We ran DFT-r2SCAN on tetragonal ZnRu₂Cr (P4/mmm, No. 123) and found that its DOS near E_F (about ±0.2 eV) is 0.791 states/eV per atom and its average electron speed at the Fermi level is 3.239 10⁵ m/s.